DFT results

Crystal; Space group; Case; Method; Remark; Result
Sr4SbBr5; C2/m; neutral bromine vacancy defect (site 3 of 3), 30-atom cell, from the pure elements; PBEsol; -; energy of formation 4.13 eV
Ni3AuSn6; R-3m; -; r²SCAN; -; average DOS within approximately ±0.2 eV of the Fermi level 0.349 states/eV per atom
W2Ru5Co; Amm2; Ta substituting for W (site 1 of 2), 1 in 8; SCAN+rVV10; doubtful: it includes the strain energy of another functional's geometry; substitutional energy -0.46 eV
Sr2CuS3; Immm; -; PBEsol; -; formation enthalpy -1.47 eV per atom
HfNbMn2; Fm-3m; (110) surface, 6.5 Å film; optB88-vdW; -; vacuum work function 4.11 eV
SC16 gallium(III) arsenide; -; cadmium substituting for gallium, 1 in 16; PET-OMat-S (machine-learned potential); -; substitutional energy 0.50 eV
Ba5P4; Cmce; -; HSE12s; -; calculated minimum direct band gap 1.729 eV
AuAsO3; C2/m; (100) surface plane, 4.8 Å film; r²SCAN; -; IP 6.57 eV
Sr2PbSnO6; P21/c; (010) surface, 11.8 Å film; PBEsol; -; CBM depth below vacuum 5.26 eV
VCrIrSi; F-43m; (110) surface plane, 6.2 Å film; PBEsol; doubtful; "average DOS within approximately ±0.2 eV of the Fermi level 0.704 states/eV per atom; spin polarization near E_F -14.84 %; maximum local spin moment 2.308 μ_B"
TaPd2; Immm; (100) surface, 4.3 Å film; PBEsol; -; surface formation energy 2.52 J/m²
RbMnSe2; I-4m2; (100) surface, 5.9 Å film; MACE-MPA-0 (machine-learned potential); -; surface formation energy 0.39 J/m²
Cd2Cu3Si; P6_3/mmc; -; PBEsol+D3(BJ); doubtful: it includes the strain energy of another functional's geometry; formation enthalpy -0.04 eV per atom
Mo3WOs2Te8; P1; -; HSE06; -; electron effective mass m* 0.77 m₀
ZrO2; C2/m; (010) surface, 16.3 Å film; r²SCAN; -; IP 6.70 eV
ordered In0.5Ga0.25Al0.25N; Amm2; neutral aluminum vacancy defect, 32-atom cell; HSE06; doubtful: the cell, or its vacuum, may be too small for this result; "calculated largest gap near E_F 0.814 eV; calculated electronic gap between occupied and empty levels 0.284 eV; net magnetic moment of the simulation cell (spin only) 1 μ_B; maximum local spin moment 0.367 μ_B"